* indium monobismuthide (InBi) [P4/nmm], ruthenium-on-indium substitution (Ru(In)), substitution level 1/16: r²SCAN (remark: doubtful: it includes the strain energy of another functional's geometry) energy of substitution 1.68 eV
* BaI₂O₆ [C2/c], cesium-on-barium substitution (Cs(Ba)), substitution level 1/4: r²SCAN calculated maximum bandgap in the neighbourhood of the Fermi energy 4.013 eV, calculated ε(lowest unoccupied) − ε(highest occupied) 0.000 eV
* BaPt₂Zn₂ [I4/mmm]: r²SCAN density of states within about 0.4 eV of the Fermi energy 0.344 states/eV per atom
* ordered CdSe₀.₇₅Te₀.₂₅ [Cm]: PBEsol volume per atom 29.7 Å3/atom
* ordered Sn₀.₄Ge₀.₂Si₀.₄ [P-1], bismuth-on-tin substitution (Bi(Sn)) (next to 1 Ge, 2 Si and 1 Sn), substitution level 1/12: optB88-vdW density of states within about 0.4 eV of the Fermi energy 0.175 states/eV per atom
* TiMo₂NbC₄ [C2/m], (0 1 0) slab, slab thickness = 7.7 Å: r²SCAN mean NN distance 2.070 Å, distance between the top and bottom atomic planes of the slab 6.316 Å, closest atom–atom distance 1.998 Å
* Hf5ZrTi2N4 [P1], F substituting for N (next to 3 Hf, 2 Ti and 1 Zr), 1 in 12: PBEsol energy of substitution 1.04 eV
* Hf4MnRh3 [P4/mmm]: r²SCAN K_0 186 GPa
* Hf₂ZrNi₂Pd₂As₄ [Fmm2]: r²SCAN volume per atom 18.7 Å3/atom
* caesium nickel bromide (CsNiBr₃) [P6₃/mmc], (11-20) slab, slab thickness = 7.4 Å: HSE06 EA 3.11 eV
* Sc₃ZrO [Pm-3m]: PBEsol density of states within about 0.4 eV of the Fermi energy 1.222 states/eV per atom
* SnI₂O₆F₂, sheet: PBEsol EA 3.91 eV
* Sc₂AuGa₃ [P3m1], (11-20) slab, slab thickness = 8.6 Å: PBEsol density of states within about 0.2 eV of the Fermi energy 0.721 states/eV per atom
* In5N2As2Sb [Cm]: HSE06 calculated E_g 0.00 eV
* Cd₂TaNbO₇ [Cm]: r²SCAN formation energy per atom -2.41 eV atom⁻¹
* AgCu₄ [C2/m], (0 0 1) slab, slab thickness = 4.1 Å: MS1 vacuum work function 4.25 eV
* Mn₂CoAl₂B₂ [Cmmm]: r²SCAN total magnetic moment per atom 0.16 μB/atom
* Hf₃Mn₂Pd [P4/mmm], (1 1 0) slab, slab thickness = 4.5 Å: HSEsol (remark: doubtful: it includes the strain energy of another functional's geometry) specific surface energy 1.46 J m-2
* Al₂SbBi [I-42d], (1 1 0) slab, slab thickness = 13.3 Å: sX-LDA EA 4.11 eV
* MgIrCuAl [F-43m], neutral Al vacancy, 32-atom cell: PBEsol (remark: doubtful) density of states within about 0.4 eV of the Fermi energy 0.320 states/eV per atom
* In₃Ga₃P₄As₂ [P1], germanium-on-arsenic substitution (Ge(As)) (site 1 of 2), substitution level 1/6: r²SCAN energy of substitution 1.56 eV
* Pt₅Al [C2/m], (1 0 0) slab, slab thickness = 5.7 Å: r2SCAN+SOC (remark: doubtful: it includes the strain energy of another functional's geometry) specific surface energy 1.71 J m-2
* ordered In₀.₅Ga₀.₅S₀.₂₅Se₀.₇₅ [Pm], sheet, 2 layers thick: HSEsol calculated E_g 2.00 eV
* V₅Ga₃ [I-4m2], neutral gallium monovacancy (v(Ga)) (next to 2 Ga and 10 V), 32-atom cell, V-rich growth conditions: PBEsol defect formation energy 2.36 eV
* BaIn₂Sb [P4mm], neutral indium-on-barium antisite (In(Ba)), supercell size: 32 atoms, reference: pure elements: MS-B86bl (remark: doubtful: it includes the strain energy of another functional's geometry) defect formation energy 2.41 eV
* AcOH [R-3m], (10-10) slab, slab thickness = 4.8 Å: LDA EA 2.40 eV
* Sc₄AsTe₃ [Cmmm], phosphorus-on-arsenic substitution (P(As)), substitution level 1/4: HSE06 energy of substitution -0.42 eV
* Zr₇C₃N₄ [C2/m], neutral zirconium monovacancy (V(Zr)) (site 1 of 4), supercell size: 42 atoms, reference: pure elements: LDA (remark: doubtful: it includes the strain energy of another functional's geometry) defect formation energy 6.89 eV
* Mg2PN3 [Cmc21], Co substituting for P, 1 in 6: HSE06 energy of substitution 5.83 eV
* ScTiSi, (001) film, ≈7-Å-thick layer with the outermost Sc substituted by Y, indices in the ordered crystal's lattice basis: r²SCAN vacuum work function 2.54 eV
* Ag₂Cu₃In [Cm]: SevenNet-l3i5 (machine-learned potential) K_0 101 GPa
* NaSr₃Sb₂H [Immm], (1 0 0) slab, slab thickness = 11.8 Å: PBEsol vacuum work function 3.29 eV